First-principles data

Q: What does DFT-r2SCAN give for inverse Heusler Fe2RhSi?
A: The total magnetic moment per atom is 1.3 μB per atom.

Task: estimate the DD-r2SCANH with spin-orbit coupling result for rock-salt SrSe.
Answer: DD-r2SCANH minimum direct gap minus fundamental gap 0.65 eV

Task: estimate the DFT-r2SCAN result for Li2Y3CuGe3 (Amm2).
Answer: mass per unit volume 5.25 g/cc, cohesive energy (E_coh) 4.24 eV per atom and N(EF) 0.055 per eV per atom

Q: What does r2SCAN+U give for Cl6 Ni1 Ti1 (No. 148)?
A: The largest local moment is 1.68 μ_B, the saturation magnetization is 0.00 T and the energy advantage of parallel spin alignment over the best alternative arrangement is -2.4 meV per magnetic atom.

Q: What does DFT-r2SCAN give for Bi1 Li5 Mn2 N2 (No. 63)?
A: The mass per unit volume is 4.12 g/cc, the energy relative to the most stable decomposition products is 218 meV per atom, the cohesive energy (E_coh) is 3.01 eV per atom and the N(EF) is 0.12 per eV per atom.

Task: estimate the DFT-PBE result for N4 Zr3 (No. 11).
Answer: formation enthalpy -1.4 eV per atom

Task: estimate the DFT-r2SCAN result for RbTl2TaS4 (Ama2).
Answer: total magnetic moment per atom 0.0 μB per atom

Q: What does r2SCAN+U give for F3 Ni1 (No. 150)?
A: The volume is 11 Å³/atom.